Simulation summary

[r2SCAN+rVV10] amorphous HfO2 with 6.7 OH per nm², H2O adsorbed on a full inhibitor layer of aniline (bound by aniline + OH* → C6H6N* + H2O; 4.2 per nm²), 1.19 nm² cell (remark: one patch of a glass that a learned potential made): d_min(O_molecule–Hf_surface) = 2.32 angstrom, net Bader charge on the adsorbed molecule = -0.01 e